Computed values

Formula & Case & Theory & r(H–Si) of the bond to the substrate prior to the kick [Å] & net Bader charge of the kicked hydrogen atom prior to recoil [e] \\
\hline
HCl-treated Si(111) (starting termination of one H per top Si, uptake of 1.7 HCl per nm²) & recoil ejection of H from the surface, outermost H coordinated to 1 Si of the surface, kicked straight out along the normal, lateral cell area 1.15 nm², 0 K & r2SCAN & 1.48 & -0.61 \\